Simulation summary

ruthenium impurity at the CSL Σ9 (114)[1-10] symmetric tilt boundary in fcc copper, solute swapped for a Cu atom 3.2 Å from the plane of the boundary, one per 1.08 nm² of boundary area
functional: r²SCAN
remark: this method missed its lab check
E_seg vs. substitutional solute in bulk Cu (E_seg < 0: segregation favored): 0.06 eV

P segregated to the coincidence interface between Cu(001) and TiN(001), lowest-energy interstitial site, 1 solute per 0.83 nm², 13:9 surface-cell coincidence, twist 33.7°, TiN strain 1.5% and 1.5%
functional: r²SCAN
remark: not checked against measurements; an idealized interface, with no sites tried inside the TiN
E_seg vs. substitutional solute in bulk Cu (E_seg < 0: segregation favored): -0.85 eV